Computed values

NaUO3Cl (No. 11)
functional: r²SCAN+rVV10
Cl-site Vzz: -4.79 ×10²¹ V/m²
quadrupole asymmetry parameter for chlorine: 0.28
absolute value of the nuclear quadrupole coupling constant of chlorine: 9.46 MHz
highest Cl NQR frequency: 4.79 MHz

Cu2PdSnS4 (No. 121)
functional: r2SCAN
Cu-site Vzz: -1.51 ×10²¹ V/m²
quadrupole asymmetry parameter for copper: 0.00
absolute value of the nuclear quadrupole coupling constant of copper: 8.02 MHz
highest Cu NQR frequency: 4.01 MHz
Sn-site Vzz: -3.79 ×10²¹ V/m²
quadrupole asymmetry parameter for tin: 0.00

TiAu3Al2 (No. 194)
functional: r2SCAN
Ti-site Vzz: -2.14 ×10²¹ V/m²
quadrupole asymmetry parameter for titanium: 0.10
absolute value of the nuclear quadrupole coupling constant of titanium: 12.8 MHz
highest Ti NQR frequency: 2.73 MHz
Al-site Vzz: 2.33 ×10²¹ V/m²
quadrupole asymmetry parameter for aluminum: 0.04

Y8PtGa2 (No. 12)
functional: r2SCAN
Ga-site Vzz: 3.90 ×10²¹ V/m²
quadrupole asymmetry parameter for gallium: 0.20
absolute value of the nuclear quadrupole coupling constant of gallium: 16.1 MHz
highest Ga NQR frequency: 8.12 MHz

CaCuScTe2Se (No. 63)
functional: r2SCAN
Ca-site Vzz: -0.67 ×10²¹ V/m²
quadrupole asymmetry parameter for calcium: 0.54
absolute value of the nuclear quadrupole coupling constant of calcium: 0.661 MHz
highest Ca NQR frequency: 0.137 MHz
Cu-site Vzz: -0.42 ×10²¹ V/m²
quadrupole asymmetry parameter for copper: 0.27

Rh3In3Ga (No. 166)
functional: r2SCAN
Ga-site Vzz: 7.71 ×10²¹ V/m²
quadrupole asymmetry parameter for gallium: 0.00
absolute value of the nuclear quadrupole coupling constant of gallium: 31.9 MHz
highest Ga NQR frequency: 15.9 MHz

CaAuZnAl2 (No. 44)
functional: r2SCAN
Ca-site Vzz: 1.97 ×10²¹ V/m²
quadrupole asymmetry parameter for calcium: 0.03
absolute value of the nuclear quadrupole coupling constant of calcium: 1.94 MHz
highest Ca NQR frequency: 0.415 MHz
Zn-site Vzz: -0.86 ×10²¹ V/m²
quadrupole asymmetry parameter for zinc: 0.65

Ca2MgAl2 (No. 71)
functional: r2SCAN
Ca-site Vzz: -1.10 ×10²¹ V/m²
quadrupole asymmetry parameter for calcium: 0.37
absolute value of the nuclear quadrupole coupling constant of calcium: 1.08 MHz
highest Ca NQR frequency: 0.228 MHz
Mg-site Vzz: 1.85 ×10²¹ V/m²
quadrupole asymmetry parameter for magnesium: 0.15